L12 CuNi₃, (111) facet, top layer CuNi3, then CuNi3 | r2SCAN | azimuthally averaged tensile surface stress: 2.3 N/m
NiAsSe (#198), (100) facet, top layer AsSe, then 2 Ni | r2SCAN | azimuthally averaged tensile surface stress: 2.2 N/m
Hf₃Si (#221), (111) facet, top layer Hf₃Si, then Hf₃Si | r2SCAN | azimuthally averaged tensile surface stress: 1.8 N/m
Hf₃C₂N (#71), (010) facet, top layer Hf₃C₂N, then Hf₃C₂N | r2SCAN | azimuthally averaged tensile surface stress: 3.1 N/m
ReMgSr₂O₆ (#12), (001) facet, top layer half a plane of Mg, then O | r2SCAN | azimuthally averaged tensile surface stress: -0.4 N/m
Hf₅S₈ (#12), (111̄) facet, top layer 2 S, then 2 Hf | r2SCAN | azimuthally averaged tensile surface stress: 0.5 N/m
Mo3Ir (Pm-3n), (111) surface, ending in half a plane of Ir over 3 Mo | r2SCAN | azimuthally averaged tensile surface stress: 1.3 N/m
CrAg₂Te₄ (#74), (101) facet, top layer half a plane of Cr, then Ag | r2SCAN+rVV10 | azimuthally averaged tensile surface stress: 0.1 N/m